DFT results

1. H5In2O10Tl3(510) (Pmn21, #31): r2SCAN+rVV10 surface energy σ 1.0 J m⁻²
2. FeGa4NaO8 (P2/m, #10): r2SCAN+U formation energy per atom -2.1 eV/atom